First-principles data

GGA-PBEsol run on cubic Ca2WInO6 (calcium tungsten indium oxide) (Fm-3m) finished: theoretical VBM–CBM gap = 0.00 eV
r²SCAN run on monoclinic HfZr2Pd4As4 (hafnium zirconium palladium arsenide) (Pm), +2.25% uniaxial strain along [001] finished: theoretical VBM–CBM gap = 0.00 eV
TPSS run on Ge7C (P-43m), +1.6% biaxial strain in the (111) plane, other dimensions held finished: theoretical VBM–CBM gap = 0.00 eV
HSE12s run on orthorhombic Eu-Ag compound EuAg (Pnma) finished: theoretical VBM–CBM gap = 0.00 eV
HSEsol run on Au4Ag3CdIn (P1) finished: theoretical VBM–CBM gap = 0.00 eV
r²SCANh run on trigonal Hg2ZnSeTe2 (P3m1), at 6 GPa finished: theoretical VBM–CBM gap = 0.31 eV
HSE run on monoclinic BaTa2S6 (barium tantalum sulfide) (C2/m), +2% biaxial strain in the (100) plane, other dimensions held finished: theoretical VBM–CBM gap = 2.03 eV
BEEF-vdW run on monoclinic Ag4Cd2SnGeS8 (Pm) finished: theoretical VBM–CBM gap = 0.65 eV